First-principles data

According to DFT-PBE, β-LiAl (remark: without LO-TO splitting) has a top optical phonon of 360 cm⁻¹. According to DFT-PBEsol, LiCrS2 (space group C2/m) (+0.8% biaxial strain in the (001) plane) has a largest spin moment on one atom of 2.674 μB, an energy relative to the unstrained cell of 0.859 meV/atom and a mean in-plane stress, positive in tension of 1.295 GPa. Measurements on unstrained LiCrS2 (P-3m1) find an ordered moment of 2.26 μB (for Cr, powder neutron diffraction).